Computed values

[HSE06 + SOC] monoclinic Mg2AsPO7 [Cm, #8], electrons as charge carriers: Seebeck coefficient at 900 K (doping 1e+18 per cm³) = -545 μV/K, Seebeck coefficient at 900 K (doping 1e+19 per cm³) = -348 μV/K, Seebeck coefficient at 900 K (doping 1e+20 per cm³) = -165 μV/K
[r2SCAN + SOC] CaZnAsF [P4/nmm], electrons: Seebeck coefficient at 900 K (doping 1e+18 per cm³) = -547 μV/K, Seebeck coefficient at 900 K (doping 1e+19 per cm³) = -352 μV/K, Seebeck coefficient at 900 K (doping 1e+20 per cm³) = -183 μV/K, Seebeck coefficient at 900 K (doping 1e+21 per cm³) = -92 μV/K
[r2SCAN + SOC] MgHgCd2Se4 [I-42m], electrons: Seebeck coefficient at 900 K (doping 1e+18 per cm³) = -374 μV/K, Seebeck coefficient at 900 K (doping 1e+19 per cm³) = -191 μV/K, Seebeck coefficient at 900 K (doping 1e+20 per cm³) = -68 μV/K
[r2SCAN + SOC] monoclinic Ca2Ta2O7 [C2/m, #12], electrons as charge carriers: Seebeck coefficient at 900 K (doping 1e+18 per cm³) = -797 μV/K, Seebeck coefficient at 900 K (doping 1e+19 per cm³) = -599 μV/K, Seebeck coefficient at 900 K (doping 1e+20 per cm³) = -400 μV/K, Seebeck coefficient at 900 K (doping 1e+21 per cm³) = -197 μV/K
[r2SCAN + SOC] zircon-type TbVO4, electrons as charge carriers: Seebeck coefficient at 900 K (doping 1e+18 per cm³) = -660 μV/K, Seebeck coefficient at 900 K (doping 1e+19 per cm³) = -462 μV/K, Seebeck coefficient at 900 K (doping 1e+20 per cm³) = -268 μV/K, Seebeck coefficient at 900 K (doping 1e+21 per cm³) = -103 μV/K
[r2SCAN + SOC] cubic BaCl2, p-type carriers: Seebeck coefficient at 900 K (doping 1e+18 per cm³) = 891 μV/K, Seebeck coefficient at 900 K (doping 1e+19 per cm³) = 693 μV/K, Seebeck coefficient at 900 K (doping 1e+20 per cm³) = 495 μV/K, Seebeck coefficient at 900 K (doping 1e+21 per cm³) = 299 μV/K
[HSE06 + SOC] monoclinic CdSeO4·H2O [P21/c, #14], p-type carriers: Seebeck coefficient at 900 K (doping 1e+18 per cm³) = 777 μV/K, Seebeck coefficient at 900 K (doping 1e+19 per cm³) = 578 μV/K, Seebeck coefficient at 900 K (doping 1e+20 per cm³) = 381 μV/K, Seebeck coefficient at 900 K (doping 1e+21 per cm³) = 189 μV/K
[HSE06 + SOC] monoclinic Hg2CdS3 [Cc, #9], p-type carriers: Seebeck coefficient at 900 K (doping 1e+18 per cm³) = 644 μV/K, Seebeck coefficient at 900 K (doping 1e+19 per cm³) = 514 μV/K, Seebeck coefficient at 900 K (doping 1e+20 per cm³) = 318 μV/K, Seebeck coefficient at 900 K (doping 1e+21 per cm³) = 136 μV/K
[HSE06] orthorhombic TbPdAs [Pnma, #62], p-type carriers: Seebeck coefficient at 900 K (doping 1e+18 per cm³) = -12 μV/K, Seebeck coefficient at 900 K (doping 1e+19 per cm³) = -2 μV/K, Seebeck coefficient at 900 K (doping 1e+20 per cm³) = 60 μV/K
[r2SCAN + SOC] Aurivillius-phase BaBi2Nb2O9, p-type carriers: Seebeck coefficient at 900 K (doping 1e+18 per cm³) = 771 μV/K, Seebeck coefficient at 900 K (doping 1e+19 per cm³) = 572 μV/K, Seebeck coefficient at 900 K (doping 1e+20 per cm³) = 375 μV/K, Seebeck coefficient at 900 K (doping 1e+21 per cm³) = 183 μV/K
[HSE06 + SOC] tetragonal SrCa2SbN [P4/mmm, #123], electrons as charge carriers: Seebeck coefficient at 900 K (doping 1e+18 per cm³) = -516 μV/K, Seebeck coefficient at 900 K (doping 1e+19 per cm³) = -354 μV/K, Seebeck coefficient at 900 K (doping 1e+20 per cm³) = -173 μV/K
[HSE06 + SOC] monoclinic Ga7BN8 [Cm, #8], electrons as charge carriers: Seebeck coefficient at 900 K (doping 1e+18 per cm³) = -460 μV/K, Seebeck coefficient at 900 K (doping 1e+19 per cm³) = -267 μV/K, Seebeck coefficient at 900 K (doping 1e+20 per cm³) = -104 μV/K
[r2SCAN + SOC] trigonal HgSnS [P3m1, #156], p-type carriers (remark: The undoped crystal's own electrons and holes change the coefficient by 10 μV/K or more up to 10¹⁹ per cm³ at 600 K and up to 10¹⁹ at 900 K, and the second set's often at heavier doping and lower temperature too. Those values, of which some even have their sign reversed, hang on the gap, and on giving electrons and holes the same relaxation time. r2SCAN usually makes a gap too narrow. HSE06 gives these bands a gap of 0.62 eV): Seebeck coefficient at 900 K (doping 1e+18 per cm³) = -55 μV/K, Seebeck coefficient at 900 K (doping 1e+19 per cm³) = 108 μV/K, Seebeck coefficient at 900 K (doping 1e+20 per cm³) = 239 μV/K, Seebeck coefficient at 900 K (doping 1e+21 per cm³) = 88 μV/K
[HSE06 + SOC] AgPSe [Pnma], holes: Seebeck coefficient at 900 K (doping 1e+18 per cm³) = -53 μV/K, Seebeck coefficient at 900 K (doping 1e+19 per cm³) = -42 μV/K, Seebeck coefficient at 900 K (doping 1e+20 per cm³) = 53 μV/K, Seebeck coefficient at 900 K (doping 1e+21 per cm³) = 62 μV/K
[r2SCAN + SOC] rhombohedral ZrBr [R-3m, #166], p-type carriers (remark: The undoped crystal's own electrons and holes change the coefficient by 10 μV/K or more up to 10²⁰ per cm³ at 300 K, up to 10²⁰ at 600 K and up to 10²⁰ at 900 K, and the second set's often at heavier doping and lower temperature too. Those values, of which some even have their sign reversed, hang on the gap, and on giving electrons and holes the same relaxation time. r2SCAN usually makes a gap too narrow. HSE06 gives these bands a gap of 0.14 eV): Seebeck coefficient at 900 K (doping 1e+18 per cm³) = -20 μV/K, Seebeck coefficient at 900 K (doping 1e+19 per cm³) = -18 μV/K, Seebeck coefficient at 900 K (doping 1e+20 per cm³) = -3 μV/K, Seebeck coefficient at 900 K (doping 1e+21 per cm³) = 42 μV/K
[HSE06] monoclinic TbO(OH), electrons as charge carriers: Seebeck coefficient at 900 K (doping 1e+18 per cm³) = -540 μV/K, Seebeck coefficient at 900 K (doping 1e+19 per cm³) = -343 μV/K, Seebeck coefficient at 900 K (doping 1e+20 per cm³) = -163 μV/K, Seebeck coefficient at 900 K (doping 1e+21 per cm³) = -87 μV/K
[r2SCAN + SOC] monoclinic Ba5SrO6 [C2/m, #12], p-type carriers: Seebeck coefficient at 900 K (doping 1e+18 per cm³) = 826 μV/K, Seebeck coefficient at 900 K (doping 1e+19 per cm³) = 628 μV/K, Seebeck coefficient at 900 K (doping 1e+20 per cm³) = 430 μV/K, Seebeck coefficient at 900 K (doping 1e+21 per cm³) = 236 μV/K
[HSE06 + SOC] tetragonal Ba2Ca2BiSbS [I4mm, #107], electrons as charge carriers: Seebeck coefficient at 900 K (doping 1e+18 per cm³) = -184 μV/K, Seebeck coefficient at 900 K (doping 1e+19 per cm³) = -293 μV/K, Seebeck coefficient at 900 K (doping 1e+20 per cm³) = -138 μV/K
[r2SCAN + SOC] hexagonal Ba3Nb6Si4O26 [P-62m, #189], electrons as charge carriers: Seebeck coefficient at 900 K (doping 1e+18 per cm³) = -710 μV/K, Seebeck coefficient at 900 K (doping 1e+19 per cm³) = -512 μV/K, Seebeck coefficient at 900 K (doping 1e+20 per cm³) = -313 μV/K, Seebeck coefficient at 900 K (doping 1e+21 per cm³) = -122 μV/K
[HSE06 + SOC] trigonal SrMg2Sb2 [P-3m1, #164], electrons as charge carriers: Seebeck coefficient at 900 K (doping 1e+18 per cm³) = -646 μV/K, Seebeck coefficient at 900 K (doping 1e+19 per cm³) = -449 μV/K, Seebeck coefficient at 900 K (doping 1e+20 per cm³) = -255 μV/K, Seebeck coefficient at 900 K (doping 1e+21 per cm³) = -88 μV/K
[HSE06 + SOC] monoclinic CsAuCl4 [C2/c, #15], electrons as charge carriers: Seebeck coefficient at 900 K (doping 1e+18 per cm³) = -759 μV/K, Seebeck coefficient at 900 K (doping 1e+19 per cm³) = -561 μV/K, Seebeck coefficient at 900 K (doping 1e+20 per cm³) = -362 μV/K, Seebeck coefficient at 900 K (doping 1e+21 per cm³) = -160 μV/K
[HSE06 + SOC] hexagonal perovskite RbMgH3 [P63/mmc], holes: Seebeck coefficient at 900 K (doping 1e+18 per cm³) = 715 μV/K, Seebeck coefficient at 900 K (doping 1e+19 per cm³) = 516 μV/K, Seebeck coefficient at 900 K (doping 1e+20 per cm³) = 320 μV/K, Seebeck coefficient at 900 K (doping 1e+21 per cm³) = 134 μV/K
[r2SCAN + SOC] orthorhombic BaCaMgSb2 [Cmc21, #36], p-type carriers (remark: The undoped crystal's own electrons and holes change the coefficient by 10 μV/K or more up to 10¹⁸ per cm³ at 600 K and up to 10¹⁹ at 900 K, and the second set's often at heavier doping and lower temperature too. Those values hang on the gap, and on giving electrons and holes the same relaxation time. r2SCAN usually makes a gap too narrow. HSE06 gives these bands a gap of 0.64 eV): Seebeck coefficient at 900 K (doping 1e+18 per cm³) = 56 μV/K, Seebeck coefficient at 900 K (doping 1e+19 per cm³) = 306 μV/K, Seebeck coefficient at 900 K (doping 1e+20 per cm³) = 170 μV/K, Seebeck coefficient at 900 K (doping 1e+21 per cm³) = 66 μV/K
[r2SCAN + SOC] ErSeI [Pmmn], electrons: Seebeck coefficient at 900 K (doping 1e+18 per cm³) = -759 μV/K, Seebeck coefficient at 900 K (doping 1e+19 per cm³) = -561 μV/K, Seebeck coefficient at 900 K (doping 1e+20 per cm³) = -364 μV/K, Seebeck coefficient at 900 K (doping 1e+21 per cm³) = -178 μV/K
[HSE06] rhombohedral KHoS2 [R-3m, #166], p-type carriers: Seebeck coefficient at 900 K (doping 1e+18 per cm³) = 709 μV/K, Seebeck coefficient at 900 K (doping 1e+19 per cm³) = 511 μV/K, Seebeck coefficient at 900 K (doping 1e+20 per cm³) = 315 μV/K, Seebeck coefficient at 900 K (doping 1e+21 per cm³) = 144 μV/K
[r2SCAN + SOC] CsCuO [Cmcm], holes (remark: The undoped crystal's own electrons and holes change the coefficient by 10 μV/K or more up to 10¹⁸ per cm³ at 900 K, and the second set's often at heavier doping and lower temperature too. Those values hang on the gap, and on giving electrons and holes the same relaxation time. r2SCAN usually makes a gap too narrow. HSE06 gives these bands a gap of 2.20 eV): Seebeck coefficient at 900 K (doping 1e+18 per cm³) = 704 μV/K, Seebeck coefficient at 900 K (doping 1e+19 per cm³) = 538 μV/K, Seebeck coefficient at 900 K (doping 1e+20 per cm³) = 340 μV/K, Seebeck coefficient at 900 K (doping 1e+21 per cm³) = 142 μV/K
[r2SCAN + SOC] monoclinic CaB2S3O13 [P21/m, #11], electrons as charge carriers: Seebeck coefficient at 900 K (doping 1e+18 per cm³) = -590 μV/K, Seebeck coefficient at 900 K (doping 1e+19 per cm³) = -393 μV/K, Seebeck coefficient at 900 K (doping 1e+20 per cm³) = -206 μV/K, Seebeck coefficient at 900 K (doping 1e+21 per cm³) = -82 μV/K
[HSE06 + SOC] orthorhombic CaNb2O6 [Pbam, #55], p-type carriers: Seebeck coefficient at 900 K (doping 1e+18 per cm³) = 787 μV/K, Seebeck coefficient at 900 K (doping 1e+19 per cm³) = 589 μV/K, Seebeck coefficient at 900 K (doping 1e+20 per cm³) = 391 μV/K, Seebeck coefficient at 900 K (doping 1e+21 per cm³) = 200 μV/K
[HSE06 + SOC] LiGe [I41/a], holes: Seebeck coefficient at 900 K (doping 1e+18 per cm³) = 0 μV/K, Seebeck coefficient at 900 K (doping 1e+19 per cm³) = 2 μV/K, Seebeck coefficient at 900 K (doping 1e+20 per cm³) = 26 μV/K, Seebeck coefficient at 900 K (doping 1e+21 per cm³) = 70 μV/K
[HSE06 + SOC] tetragonal NaBH4 [P42/nmc, #137], p-type carriers: Seebeck coefficient at 900 K (doping 1e+18 per cm³) = 839 μV/K, Seebeck coefficient at 900 K (doping 1e+19 per cm³) = 640 μV/K, Seebeck coefficient at 900 K (doping 1e+20 per cm³) = 443 μV/K, Seebeck coefficient at 900 K (doping 1e+21 per cm³) = 251 μV/K
[HSE06 + SOC] cubic ThP2O7, p-type carriers (remark: The holes are so heavy that they may hop rather than move in bands, which the calculation assumes): Seebeck coefficient at 900 K (doping 1e+18 per cm³) = 856 μV/K, Seebeck coefficient at 900 K (doping 1e+19 per cm³) = 658 μV/K, Seebeck coefficient at 900 K (doping 1e+20 per cm³) = 460 μV/K, Seebeck coefficient at 900 K (doping 1e+21 per cm³) = 261 μV/K
[r2SCAN + SOC] Sn3SeS3 [P21/m], holes (remark: The undoped crystal's own electrons and holes change the coefficient by 10 μV/K or more up to 10¹⁹ per cm³ at 300 K, up to 10²⁰ at 600 K and up to 10²⁰ at 900 K, and the second set's often at heavier doping and lower temperature too. Those values, of which some even have their sign reversed, hang on the overlap, and on giving electrons and holes the same relaxation time. r2SCAN can close a real gap. HSE06 gives these bands a gap of 0.20 eV): Seebeck coefficient at 900 K (doping 1e+18 per cm³) = -10 μV/K, Seebeck coefficient at 900 K (doping 1e+19 per cm³) = -3 μV/K, Seebeck coefficient at 900 K (doping 1e+20 per cm³) = 51 μV/K, Seebeck coefficient at 900 K (doping 1e+21 per cm³) = 38 μV/K